HSE06 predicts that Co4NbNi (F-43m) (fixed NbRhCo4 cell) has a net spin moment of 1.11 μB per atom.

PBEsol predicts that Cd4ZnSe2Te3 (R3m) (remark: doubtful: the gap is so narrow that the bands may be inverted) has a CBM effective mass of 0.04 m_0.